| crystal | space group | system | method | average DOS within approximately ±0.4 eV of the Fermi level [states/eV per atom] |
|---|---|---|---|---|
| Si6C5Ge | Pmm2 | boron atom occupying a carbon lattice site (B_{C}) (site 3 of 3), 20% B substitution | PBE+D3(BJ) | 0.065 |